First-principles data

Q: What does HISS+SOC give for a (11-20)-oriented AuK5P2 surface (R-3m, No. 166) (thickness t = 13.9 Å)?
A: The calculated minimum vertical band gap is 0.702 eV.

Q: What does HSE06 hybrid DFT give for OsCs2O2F4 (C2/m, No. 12)?
A: The calculated minimum vertical band gap is 3.245 eV.

Q: What does HSE12s give for a (010)-oriented SnAu2SrSe4 surface (I222, No. 23) (thickness t = 11.8 Å)?
A: The calculated minimum vertical band gap is 1.456 eV.

Task: estimate the GLLB-SC result for an ultrathin sheet of W2S3Te (C2/m, No. 12) (2 monolayers).
Answer: calculated minimum vertical band gap 1.915 eV